silicon (Si), pair made of a substitutional Se dopant and Ni at an interstitial site, charge +1, spin 1/2, about Cs symmetry, nucleus: Si with 4 Si at 2.35 to 2.36 Å, 9.17 Å from the atom with the most spin by r2SCAN on HSE06 geometries (remark: probably depends on the cell's size; the isotropic part lacks core polarization) -> ²⁹Si Fermi contact term -19.4 MHz, A_dip(²⁹Si) (A∥ = A_iso + 2A_dip) -1.10 MHz
beta-silicon nitride [P6_3/m, no. 176], pair made of C replacing Si and Hf replacing Si, charge +1, spin 1/2, about C1 symmetry, nucleus: Si with 4 N at 1.73 to 1.74 Å, 1.73 Å from the atom with the most spin by DD-PBE0 on HSE06 geometries (remark: the isotropic part lacks core polarization) -> ²⁹Si Fermi contact term 29.5 MHz, A_dip(²⁹Si) (A∥ = A_iso + 2A_dip) 0.66 MHz
4H-silicon carbide, pair made of F replacing C and vanadium replacing Si, 4H polytype, charge 0, spin 1, on the hexagonal site of Si and the quasi-cubic site of C, about Cs symmetry, nucleus: Si with 4 C at 1.85 to 1.91 Å, 3.09 Å from the atom with the most spin, mean of 2 alike by PBEsol on HSE06 geometries (remark: the isotropic part lacks core polarization) -> ²⁹Si Fermi contact term -21.2 MHz, A_dip(²⁹Si) (A∥ = A_iso + 2A_dip) -0.93 MHz
zinc-blende SiGe [F-43m], Co on Si's site, an ordered alloy, charge 0, spin 1/2, about C3v symmetry, nucleus: Si with 4 Ge at 2.39 to 2.40 Å, 7.84 Å from the atom with the most spin, mean of 3 alike by HSE06 (remark: may be spin-contaminated; the isotropic part lacks core polarization) -> ²⁹Si Fermi contact term -3.80 MHz, A_dip(²⁹Si) (A∥ = A_iso + 2A_dip) -0.28 MHz